With HSE06, we obtain for hexagonal YSiGe (P6$_3$/mmc) (remark: doubtful: it includes the strain energy of another functional's geometry) a configurational energy (P6/mmm ordering taken as zero) of 5.572 meV per atom.